{"formula": "ordered Ba0.5Sr0.5ZrO3", "sg": "No. 123", "xc": "DFT-PBEsol", "density [g/cc]": 5.814, "⟨d_NN⟩ [Å]": 2.250}
{"formula": "Se3Cl2", "sg": "P21/c", "xc": "r²SCAN+D3(BJ)", "density [g/cc]": 3.902, "⟨d_NN⟩ [Å]": 2.301, "a [Å]": 6.969, "lattice constant b [Å]": 7.952, "c [Å]": 10.85, "angle between the a and c axes of the conventional cell [°]": 119.3}